r²SCAN+rVV10 run on tetragonal TlInCl2 (P4mm), (310) surface plane finished: surface energy σ = 0.3 J/m^2
r2SCAN meta-GGA run on Y2Ge3S3Br3 (P-31m) finished: density = 3.77 g/cm^3, energy above the convex hull of competing phases = 44 meV atom⁻¹, E_coh = 4.35 eV/atom
r2SCAN meta-GGA run on Fe11Si5 (Pm-3m) (remark: the magnetic order is undecided) finished: maximum local magnetic moment = 2.81 μ_B, saturation magnetic polarisation Js = 1.09 T, magnitude of the spin polarisation of the Fermi-level density of states = 39 %, lowest energy among non-FM spin configurations, referenced to FM = 14 meV per magnetic atom
r²SCAN+U run on Fe2GaV3O12 (P-1) finished: density = 3.78 g/cm^3, energy above the convex hull of competing phases = 3 meV atom⁻¹
r²SCAN+rVV10 run on monoclinic UO2(SO4) (P21/c), (101) surface plane finished: ionisation energy = 8.5 eV
r²SCAN+rVV10 run on orthorhombic Cs2Sr2HfTi2O8F2 (Fmm2) finished: shear elastic modulus = 39 GPa, E-modulus = 99 GPa
r2SCAN meta-GGA run on orthorhombic Co3AlSi5 (Imm2), (031) surface plane, NM calculation finished: surface energy σ = 1.7 J/m^2
r2SCAN meta-GGA run on orthorhombic PbCdRu2O7 (Imma) finished: computed Eg = 0.0 eV
r2SCAN meta-GGA run on rhombohedral CeThSb2 (R-3m) (remark: the magnetic order is undecided) finished: maximum local magnetic moment = 1.07 μ_B, saturation magnetic polarisation Js = 0.00 T, magnitude of the spin polarisation of the Fermi-level density of states = 0.00 %
r2SCAN meta-GGA run on monoclinic ZnGaAlSiN4 (Pc), (100) surface plane finished: surface energy σ = 2.3 J/m^2
r2SCAN meta-GGA run on trigonal Zn2Al (P-3m1), (0001) surface plane finished: surface energy σ = 0.7 J/m^2
HSE06 hybrid DFT run on MgCdZnS3 (Cc) finished: computed Eg = 3.4 eV
G0W0 from r²SCAN run on triclinic SnMoO4F2 (P-1) finished: computed G₀W₀ gap = 3.71 eV
r2SCAN meta-GGA run on cubic Y2Co2O7 (Fd-3m) finished: density = 5.73 g/cm^3, E_coh = 5.79 eV/atom
r2SCAN meta-GGA run on Y23HfTaMo3O48 (P1) finished: net magnetic moment μ = 0.0 μB per atom
r2SCAN meta-GGA run on Hf3ZrO6 (Cmm2) finished: volume per atom = 11 Å³/atom